{"formula": "Ca3Sb2", "sg": "Pnma, orthorhombic", "xc": "HSE06", "calculated band gap [eV]": 1.24}